Crystal  Space group  Case  Method  Result
CdBaNaSb  P4/nmm, #129  -  DFT (r2SCAN)  elastic constant C11 30.23 GPa; elastic constant C12 15.94 GPa; elastic constant C13 17.86 GPa; elastic constant C33 31.12 GPa; elastic constant C44 1.22 GPa
CuLi7  C2/m, #12  -  DFT (r2SCAN)  volume 18.2 Å³/atom
FeCrTa2  P4_2/mmc, #131  -  DFT (r2SCAN)  magnetic moment 0.24 μB/atom
ZnRuLaSr3O8  Amm2, #38  +1.6% biaxial strain in the (100) plane, other dimensions held  MACE-MPA-0+D3(BJ) (machine-learned potential)  energy relative to the unstrained cell 5.788 meV/atom; mean in-plane stress, positive in tension 3.932 GPa
Sr2TiO3F2  P4/nmm  -  hybrid DFT (HSE06)  calculated smallest direct gap 4.703 eV; hole mass (harmonic mean over directions) 1.397 m_e
Hg2Ge2As3P  C2  on the lattice of Cd2Ge2As3P  DFT (r2SCAN)  mean distance to the nearest neighbour 2.436 Å; mean distance from the Hg site to its 4 nearest neighbours 2.624 Å
Y3Mg2  P4/mmm, #123  at 6 GPa  DFT (r2SCAN)  calculated band gap 0.00 eV
scheelite-type strontium tungstate  -  -  hybrid DFT (HSE06)  calculated band gap 6.09 eV